Q: What does PBEsol give for the band of the symmetric N-H stretch of NH2 bonded to Si (one mode per cell) at the reacting site before the step N-H* + N-Hf(NH2)3* → (N)2Hf(NH2)2* + NH3 (earlier: HfCl4 binds at N-H and loses Cl as HCl, then NH3 replaces the grafted group's Cl with NH2, releasing HCl (three times)) on (0001) face of beta-Si3N4 carrying 6.0 NH2 sites and 6.0 NH sites per nm² (1.5 nm² cell) (remark: not checked against measurements; rough, from few k-points)?
A: The IR intensity per cell summed over both in-plane directions is 62 km/mol.

Task: estimate the PBEsol result for the band of the bend of OH bonded to Al, Ga and In (the lower in wavenumber of 2 such; one mode per cell) at the reacting site after the step O-H* + O-AlMe2* → (O)2AlMe* + CH4 (earlier: AlMe3 monomer binds at O-H and loses Me as CH4) on InGaZnO4 (amorphous, surface OH: 6.9 nm⁻²) (1.2 nm² cell) (remark: not checked against measurements; one small patch, and a learned potential made the glass; another conformer than in r2SCAN+rVV10; the product may have lower forms; rough, from few k-points).
Answer: IR intensity per cell summed over both in-plane directions 100 km/mol

Q: What does rev-vdW-DF2 give for the band of the O-H stretch of OH bonded to Si (one mode per cell) at the reacting site after the step O-HfBr3* + NH3 → O-HfBr2(NH2)* + HBr (earlier: HfBr4 binds at O-H and loses Br as HBr) on (101) surface of α-cristobalite SiO2 with 4.9 Q³ silanols/nm² (1.6 nm² cell) (remark: not checked against measurements; the product may have lower forms)?
A: The out-of-plane IR intensity per cell is 6.7 km/mol.

Q: What does PBEsol give for the band of the symmetric Si-C stretch of CH3 bonded to Ru and Si (one mode per cell) at the reacting site before the step Cl* + SiMe3* → SiMe3Cl (earlier: SiMe3Cl dissociates at its bond to Cl) on clean (0001) surface of ruthenium (1.0 nm² cell) (remark: not checked against measurements)?
A: The out-of-plane IR intensity per cell is 0.7 km/mol.

Q: What does rev-vdW-DF2 give for the band of the antisymmetric Al-O stretch of O bonded to three Al and Hf (mixed with the motion of the slab's own bonds; one mode per cell) at the reacting site after the step O-H* + HfCl4 → O-HfCl3* + HCl on Al2O3 (amorphous, surface OH: 7.2 nm⁻²) (1.1 nm² cell) (remark: not checked against measurements; one small patch, and a learned potential made the glass; other bonds also changed, which the equation doesn't show; the product may have lower forms)?
A: The out-of-plane IR intensity per cell is 13 km/mol.

Q: What does rev-vdW-DF2 give for the band of the umbrella of CH3 bonded to C (one mode per cell) at the reacting site after the step Ru(EtCp)2 → C14H17Ru* + H* (Ru(EtCp)2 dissociates at a C-H bond of an ethyl's CH3) on clean (111) surface of iridium (1.0 nm² cell) (remark: not checked against measurements; the product may have lower forms)?
A: The out-of-plane IR intensity per cell is 0.1 km/mol.

Task: estimate the r2SCAN+rVV10 result for the band of the bend of GeH bonded to three Si (2 modes per cell) at the reacting site after the step H2O(g) → OH* + H* (at neighbouring atoms of two dimers in one row (bare Ge and bare Ge)) on pristine Si(001)(2×1) (2.4 nm² cell) (remark: not checked against measurements; the product may have lower forms).
Answer: out-of-plane IR intensity per cell 0.0 km/mol

Q: What does PBEsol give for the band of the Si-H stretch of SiH bonded to three Si (one mode per cell) at the reacting site before the step Cl* + H* → HCl(g) (at the two atoms of one dimer (Si-Cl and Si-H)) on otherwise clean Si0.75Ge0.25(001)-2×1 (2.4 nm² cell) (remark: not checked against measurements)?
A: The out-of-plane IR intensity per cell is 9.0 km/mol.

Q: What does PBEsol give for the band of the rock of CH3 bonded to Si (mixed with the antisymmetric Si-C stretch of CH3 bonded to Si; the 2nd highest in wavenumber of 3 such; one mode per cell) at the reacting site after the step SiMe3(NMe2) → SiMe3* + NMe2* on bare GaN(10-10) surface (1.0 nm² cell) (remark: not checked against measurements; the product may have lower forms; rough, from few k-points)?
A: The IR intensity per cell summed over both in-plane directions is 53 km/mol.

Q: What does PBEsol give for the band of the antisymmetric Hf-O stretch of O bonded to three Hf and Si (mixed with the skeletal bend at Si bonded to three Cl and two O; one mode per cell) at the reacting site after the step O-H* + SiCl4 → O-SiCl3* + HCl on hydroxylated (-111)-oriented monoclinic HfO2 surface with 2.3 × 10¹⁴ terminal and 2.3 × 10¹⁴ bridging OH per cm² (1.3 nm² cell) (remark: not checked against measurements; the product may have lower forms; less sure, as it couples to atoms that were held)?
A: The out-of-plane IR intensity per cell is 12 km/mol.

Task: estimate the PBEsol result for the band of the antisymmetric La-O stretch of OH bonded to three La (mixed with the bend of OH bonded to three La; one mode per cell) at the reacting site before the step O-H* + SiMe3(NMe2) → O-SiMe3* + HNMe2 on hydroxylated h-La2O3(0001) slab carrying 10.0 OH groups per nm² (1.2 nm² cell) (remark: not checked against measurements; one of several forms of this termination; less sure, as it couples to atoms that were held; rough, from few k-points).
Answer: IR intensity per cell summed over both in-plane directions 94 km/mol

Task: estimate the r2SCAN+rVV10 result for the band of the C-C stretch of CH3 bonded to C (mixed with the rock of CH3 bonded to C; the higher in wavenumber of 2 such; one mode per cell) at the reacting site after the step Ge-H* + Hf(NEtMe)4 → Ge-Hf(NEtMe)3* + HNEtMe on hydrogen-terminated germanium (100)-(2×1) with one hydrogen atom at each end of every dimer (1.3 nm² cell) (remark: not checked against measurements; the product may have lower forms).
Answer: out-of-plane IR intensity per cell 3.1 km/mol